Calculated properties

Within PBE0-D3(BJ)/SMD//B3LYP-D4 with no outer waters, the aqueous conversion of [NbO(C2H6O7P2)(OH)(H2O)2] (distorted octahedral, singlet, ligand bound by 2 phosphoryl O, protonated at alcohol O and phosphoryl O ×2) to [NbO(C2H6O7P2)(OH)(H2O)] (octahedral, singlet, ligand bound by 1 alcohol OH and 2 phosphoryl O, protonated at coordinated alcohol O and phosphoryl O ×2) (balanced by liquid water; ligand, in any protonation state: 1-hydroxyethane-1,1-diphosphonate) (remark: not checked against measurements) is found to have a standard Gibbs energy change at 25 °C of 6.1 kJ/mol.